Compound & Space group & Theory & Result & expt. \\
\hline
orthorhombic Ba3Au2As2 & Immm & DFT (PBE) & density 7.26 g/cm³; energy above competing phases 48 meV/atom; cohesive energy 3.45 eV/atom; states at Fermi level 0.08 per eV per atom & - \\
orthorhombic CsBi2CuS4 & Cmc21 & DFT (PBE) & density 5.58 g/cm³; energy above competing phases 23 meV/atom; cohesive energy 3.25 eV/atom & - \\
trigonal PtAu3Sn6 & P3m1 & r2SCAN meta-GGA & density 10.54 g/cm³; cohesive energy 3.74 eV/atom; states at Fermi level 0.333 per eV per atom & - \\
trigonal Mg4ZnO4(OH)2 & P-3m1 & r2SCAN+rVV10 & density 3.78 g/cm³; energy above competing phases 27 meV/atom; cohesive energy 4.72 eV/atom & - \\
TaNb2S6 & P-31m & DFT (PBE) & density 4.66 g/cm³; energy above competing phases 25 meV/atom; cohesive energy 5.53 eV/atom; states at Fermi level 0.62 per eV per atom & - \\
tetragonal YSc2SbO4 & P4/mmm & DFT (PBE) & density 4.48 g/cm³; energy above competing phases 250 meV/atom; cohesive energy 6.27 eV/atom; states at Fermi level 0.20 per eV per atom & - \\
KFe2F6 & P-31c & r2SCAN+U+rVV10 & density 3.18 g/cm³; energy above competing phases 38 meV/atom & - \\
LaPt2Si & Cmcm & DFT (PBE) & density 11.42 g/cm³; energy above competing phases -32 meV/atom; cohesive energy 6.11 eV/atom; states at Fermi level 0.61 per eV per atom & - \\
monoclinic MgGe2F6 & P21/c & r2SCAN meta-GGA & density 2.84 g/cm³; energy above competing phases 45 meV/atom; cohesive energy 4.38 eV/atom & - \\
trigonal CsFe3O6 & P312 & r2SCAN+U & density 4.10 g/cm³; energy above competing phases 100 meV/atom & - \\
hexagonal Lu3NiPd2In3 & P-62m & r2SCAN meta-GGA & density 10.45 g/cm³; energy above competing phases -16 meV/atom; cohesive energy 4.43 eV/atom; states at Fermi level 0.68 per eV per atom & - \\
tetragonal LuMnSi & P4/nmm & r2SCAN meta-GGA & density 7.94 g/cm³; energy above competing phases 16 meV/atom; cohesive energy 4.72 eV/atom; states at Fermi level 0.64 per eV per atom & - \\
SiClF3 & Cmc21 & r2SCAN+D4 & density 2.26 g/cm³; energy above competing phases 8 meV/atom & - \\
Li2PbO2 & P21/m & r2SCAN meta-GGA & density 6.11 g/cm³; energy above competing phases 33 meV/atom; cohesive energy 3.99 eV/atom & - \\
rhombohedral MnCr2TcO6 & R3 & r2SCAN+U & density 5.61 g/cm³ & - \\
triclinic VBrCl2 & P-1 & r2SCAN+U & density 3.17 g/cm³; energy above competing phases 1 meV/atom & - \\
tetragonal SrCaCu2N2 & P-4m2 & r2SCAN meta-GGA & density 4.83 g/cm³; energy above competing phases 11 meV/atom; cohesive energy 4.13 eV/atom & - \\
Ni2Cu3Zn2 & R-3m & r2SCAN meta-GGA & density 9.00 g/cm³; energy above competing phases 70 meV/atom; cohesive energy 3.49 eV/atom; states at Fermi level 0.39 per eV per atom & - \\
LuTiO2 & Fm-3m & r2SCAN meta-GGA & density 9.92 g/cm³; energy above competing phases 929 meV/atom; cohesive energy 5.90 eV/atom; states at Fermi level 0.32 per eV per atom & - \\
monoclinic Ba2SiSe4 & P21/m & r2SCAN+rVV10 & density 4.89 g/cm³; energy above competing phases -83 meV/atom; cohesive energy 4.59 eV/atom & density 4.9 g/cm³ (monoclinic, calculated from X-ray cell) \\
tetragonal RbPoF5 & I4mm & r2SCAN meta-GGA & density 2.85 g/cm³; cohesive energy 3.52 eV/atom & - \\
orthorhombic CsNbTeO6 & Imma & DFT (PBE) & density 5.23 g/cm³; energy above competing phases -71 meV/atom; cohesive energy 5.07 eV/atom & - \\
orthorhombic RbCoO2 & Pna21 & r2SCAN+U & density 4.45 g/cm³; energy above competing phases 5 meV/atom & RbCoO2 (orthorhombic, Pbca): density 4.46 g/cm³ (powder, directly measured, not X-ray density) \\
orthorhombic Cs2SbF5 & Cmcm & r2SCAN+rVV10 & density 4.90 g/cm³; energy above competing phases -67 meV/atom; cohesive energy 3.99 eV/atom & - \\